First-principles data

## tetragonal Ca₂Pt₄Ga₃Ge in P4̄m2
DFT (r2SCAN) results
electrons per atom (filled shells, Pt 5d): 9.0
band centre from the Fermi level (filled shells, Pt 5d): -3.77 eV
electrons per atom (filled shells, Ga 4s): 1.3
band centre from the Fermi level (filled shells, Ga 4s): -6.89 eV
electrons per atom (filled shells, Ga 4p): 2.4
band centre from the Fermi level (filled shells, Ga 4p): -3.57 eV

## orthorhombic Ba₂OF₂ in Ibam
DFT (r2SCAN) results
electron mass (along c): 0.42 m_e
electron mass (along b): 0.57 m_e
electron mass (along a): 0.62 m_e

## hexagonal Yb₂Co₁₂P₇ in P6̄
DFT (r2SCAN) results
nearest neighbours (Co–P): 2.12 Å
nearest neighbours (Yb–P): 2.77 Å

## monoclinic C₁₄H₈N₄S₂ in P2₁/c
DFT (r2SCAN) results
r2SCAN gap without the coupling: 1.80 eV